{"formula": "gaseous BiBr⁺", "case": "doublet, cation of: bismuth monobromide", "xc": "ωB97X-D3(BJ)", "r(Bi-Br) [angstrom]": 2.443}
{"formula": "gaseous BiBr", "xc": "PBE0-D3(BJ)", "remark": "spin-orbit coupling is treated only roughly", "Bi-Br bond length (central atom to ligand) [angstrom]": 2.574, "IAO atomic charge at the Bi center [e]": 0.30, "q_Bader(Bi), central atom [e]": 0.47}